CsNbSBr4 (C2)
functional: G0W0 with the Bethe-Salpeter equation (from r²SCAN)
lowest zero-momentum exciton energy EX (G0W0/BSE): 2.36 eV
calculated exciton binding energy included in the optical gap: 1.46 eV